Calculated properties

| Crystal | Symmetry | System | Method | Remark | γ_surf [J m-2] |
|---|---|---|---|---|---|
| Co2 In1 Nb2 | P4/mbm | (100) facet, 10.5-Å-thick slab | MS0 | doubtful: it includes the strain energy of another functional's geometry | 2.3 |
| beta-Cr2N | P-31m | (10-10) surface, 12.3 Å film | DFT (PBEsol) | - | 2.9 |
| Cd3 S2 Te1 | Fdd2 | (010) facet, 19.2-Å-thick slab | Stillinger-Weber (force field) | - | 0.7 |
| SrCuBi | P63/mmc | (11-20) surface, 9.2 Å film | r2SCAN+D3(BJ)-ATM+SOC | - | 0.9 |
| Ti2CrZn | P4/mmm | (110) surface, 10.8 Å film | vdW-DF2 | doubtful: it includes the strain energy of another functional's geometry | 1.9 |
| Rb2 S4 Sc1 Y1 | P3̄m1 | (112̄0) facet, 7.8-Å-thick slab | BEEF-vdW | doubtful: it includes the strain energy of another functional's geometry | 0.5 |
| Bi2 Ni1 Pt1 | P3̄m1 | (112̄0) facet, 8.5-Å-thick slab | MACE-MPA-0 (machine-learned potential) | - | 0.6 |
| BaVS3 | C2221 | (110) surface, 5.7 Å film | r2SCAN meta-GGA | - | 0.3 |